Simulation summary

cubic TiCu3 (Pm-3m, No. 221)
functional: r2SCAN+SOC
net magnetic moment μ: 0.42 μB/atom

monoclinic BaLaFeTaO6 (Cm, No. 8)
functional: PBEsol
net magnetic moment μ: 0.40 μB/atom

monoclinic MoPt4Se10 (C2/m, No. 12)
functional: r2SCAN+rVV10
net magnetic moment μ: 0.15 μB/atom

Fe4Pt4Ni (I4/mmm)
functional: HSE06
net magnetic moment μ: 1.74 μB/atom

orthorhombic VSe (Cmcm, No. 63), +3% axial strain along [010] at fixed cross-section
functional: PBEsol
net magnetic moment μ: 0.00 μB/atom

tetragonal Cs4CrSe4 (I-42m, No. 121)
functional: optB88-vdW
net magnetic moment μ: 0.22 μB/atom

monoclinic ZrV2Te4 (Cm, No. 8)
functional: HSE06
net magnetic moment μ: 0.00 μB/atom

rhombohedral Mn6Al2BC (R-3m, No. 166)
functional: r2SCAN
net magnetic moment μ: 1.86 μB/atom

Sr2FeTaO6 (P4/mmm)
functional: PBEsol
net magnetic moment μ: 0.37 μB/atom

tetragonal MnCu14Sn (P4/mmm, No. 123)
functional: LDA
net magnetic moment μ: 0.26 μB/atom

CoCrRhSe4 (Cm), spins 120° spiral
functional: PBEsol
net magnetic moment μ: 0.00 μB/atom

PbFeC2O6 (R-3m)
functional: LAK
net magnetic moment μ: 0.40 μB/atom